Computed values

Within r²SCAN molecular dynamics, the recoil ejection of F from the surface of Si0.5Ge0.5(100)-(2×1), with one H on each dimer atom, then modified (H replaced by F: 0.8 per nm²) (kick along the outward normal to the F atom, which has 1 F-Si bond to the surface and lies 0.06 Å below the highest atom, 1.22 nm² cell at 0 K, one trajectory after a recoil of 6.773 eV) is found to have a height gained by the fluorine atom after 6.77 fs of 0.53 Å, a height gained by the fluorine atom after 14.83 fs of 1.06 Å, a height gained by the fluorine atom after 23.83 fs of 1.54 Å, a height gained by the fluorine atom after 35.83 fs of 2.05 Å, a height gained by the fluorine atom after 49.33 fs of 2.53 Å and a height gained by the fluorine atom after 64.33 fs of 3.00 Å.
Within r²SCAN molecular dynamics, the recoil ejection of F from the surface of rearranged form of amorphous SiO2 with OH, then modified (added HF: 0.7 per nm²) (T = 0 K, cell area A = 1.45 nm², E_recoil = 9.178 eV, outward and ⊥ surface, F bound to 1 surface Si, height −1.47 Å relative to the topmost atom, single trajectory) (remark: a learned potential made the glass) is found to have a height gained by the fluorine atom after 5.75 fs of 0.54 Å, a height gained by the fluorine atom after 12.3 fs of 1.07 Å, a height gained by the fluorine atom after 18.69 fs of 1.50 Å, a height gained by the fluorine atom after 27.52 fs of 2.00 Å, a height gained by the fluorine atom after 38.02 fs of 2.52 Å and a height gained by the fluorine atom after 50.02 fs of 3.05 Å.